Computed values

formula & system & functional & remark & result \\
\hline
polar orthorhombic (Pca21) HfO2 with Ce on 37.5% of the cation sites & stress-free, one quasi-random Hf20Ce12O64 cell & HSE06 on r²SCAN+rVV10 geometries & not checked against measurements; the polar phase is strongly distorted & theoretical energy band gap (counting any defect levels) 3.71 eV \\
Gd–Sc co-doped polar o-phase Hf$_{0.5}$Zr$_{0.5}$O$_2$ (Pca2_1) with Gd on 3.12% and Sc on 3.12% of cation sites, compensated by vacancies on 1.56% of O sites & stress-free, Hf$_{15}$Zr$_{15}$GdScO$_{63}$ SQS supercell, one configuration & r²SCAN+rVV10 & not checked against measurements; 4f levels left out & theoretical energy band gap (counting any defect levels) 3.74 eV \\
Gd-doped wurtzite Al$_{0.83}$Sc$_{0.17}$N with Gd on 4.17% of cation sites & stress-free, Al$_{38}$Sc$_8$Gd$_2$N$_{48}$ SQS supercell, one configuration & hybrid DFT (HSE06) & this method missed its lab check; 4f levels left out & theoretical energy band gap (counting any defect levels) 4.89 eV \\
polar orthorhombic (Pca21) ZrO$_2$ with Cd on 9.38% of the cation sites and compensating vacancies on 4.69% of the O sites & stress-free, Zr$_{29}$Cd$_3$O$_{61}$ SQS supercell, one configuration & HSE06 on r²SCAN+rVV10 geometries & not checked against measurements; the polar phase is strongly distorted & theoretical energy band gap (counting any defect levels) 4.88 eV \\
GaN:Ca,Zr (16.7 and 16.7 cat%, respectively), layered hexagonal structure with the layers fixed flat & stress-free, Ga$_{32}$Ca$_8$Zr$_8$N$_{48}$ SQS supercell, one configuration & HSE06 on r²SCAN+rVV10 geometries & this method missed its lab check & theoretical energy band gap (counting any defect levels) 2.25 eV \\
ferroelectric orthorhombic phase of HfO$_2$ with 6.25% Ce on cation sites, the dopants filling neighbouring cation layers perpendicular to [010] one after another & no external stress, supercell composition Hf$_{30}$Ce$_2$O$_{64}$ & hybrid DFT (HSE06) & not checked against measurements & theoretical energy band gap (counting any defect levels) 4.14 eV \\
tetragonal (P42/nmc) ZrO2 with Gd on 6.25% of the cation sites and compensating vacancies on 1.56% of the O sites & clamped to the polar phase's (001) plane at -3% biaxial strain, in its own lowest orientation, one quasi-random Zr30Gd2O63 cell & DFT (PBEsol) & not checked against measurements; 4f levels left out & theoretical energy band gap (counting any defect levels) 3.88 eV \\
polar orthorhombic (Pca21) ZrO2 with Al on 3.12% of the cation sites and F on 1.56% of the anion sites & stress-free, one quasi-random Zr31AlO63F cell & HSE06 on r²SCAN+rVV10 geometries & not checked against measurements & theoretical energy band gap (counting any defect levels) 5.56 eV \\
Ca/Nb co-doped tetragonal ZrO$_2$ (P42/nmc) with 3.12% Ca and 6.25% Nb on the cation sites & stress-free, Zr$_{29}$Nb$_2$CaO$_{64}$ SQS supercell, one configuration & DFT (r2SCAN) & not checked against measurements & theoretical energy band gap (counting any defect levels) 3.87 eV \\
charge-compensated Ta-doped monoclinic ZrO$_2$ (P21/c) with Ta on 12.5% of the metal sites and metal vacancies on 3.12% of the metal sites & stress-free, Zr$_{27}$Ta$_4$O$_{64}$ SQS supercell, one configuration & HSE06 on r²SCAN+rVV10 geometries & not checked against measurements & theoretical energy band gap (counting any defect levels) 5.04 eV \\
wurtzite Al0.75Sc0.25N with Mg on 4.17% of the cation sites and Si on 4.17% of the cation sites & stress-free, one quasi-random Al32Sc12Si2Mg2N48 cell & r²SCAN+rVV10 & the same calculation in HSE06 missed its lab check & theoretical energy band gap (counting any defect levels) 3.53 eV \\
vacancy-compensated Si-doped Al$_{0.67}$Sc$_{0.33}$N in the layered hexagonal phase, kept flat, with 6.25% Si and 2.08% vacancies per cation site & stress-free, Al$_{28}$Sc$_{16}$Si$_3$N$_{48}$ SQS supercell, one configuration & HSE06 on r²SCAN+rVV10 geometries & this method missed its lab check & theoretical energy band gap (counting any defect levels) 2.62 eV \\
Sr-doped rocksalt ZnO with 25% of the cation sites substituted & stress-free, Zn$_{36}$Sr$_{12}$O$_{48}$ SQS supercell, one configuration & HSE06 on r²SCAN+rVV10 geometries & this method missed its lab check & theoretical energy band gap (counting any defect levels) 3.11 eV \\
4-layer stack of BN in Ab Bc Cb Ac stacking & sites labeled bottom to top, uppercase for anions and lowercase for cations & HSE06 on r²SCAN+rVV10 geometries & not checked against measurements & theoretical energy band gap 5.49 eV \\
Gd-doped, O-deficient tetragonal HfO$_2$ (P42/nmc) with Gd on 12.5% of cation sites and compensating vacancies on 3.12% of O sites & on a (111) polar-phase template at -2% epitaxial strain, in its own energetically favored orientation, one Hf$_{28}$Gd$_4$O$_{62}$ quasirandom configuration & r²SCAN+rVV10 & not checked against measurements; the tetragonal cell is distorted, and is tetragonal only on average; 4f levels left out & theoretical energy band gap (counting any defect levels) 4.84 eV \\
(Mg, Hf)-codoped w-AlN with Mg on 12.5% and Hf on 12.5% of cation sites & stress-free, Al$_{36}$Mg$_6$Hf$_6$N$_{48}$ SQS supercell, one configuration & hybrid DFT (HSE06) & this method missed its lab check & theoretical energy band gap (counting any defect levels) 3.33 eV \\